An O atom (bonded to 1 Ga and 3 Zn at 1.90 to 2.07 Å) in melt-quenched amorphous InGaZnO$_{4}$ (quench rate 3 K/ps) (undefected host, quenched structure no. 2) was studied in HSE06 on r2SCAN geometries (remark: such values missed their lab check; a learned potential made the glass), where its quadrupole coupling C_Q of ¹⁷O equals 3.24 MHz.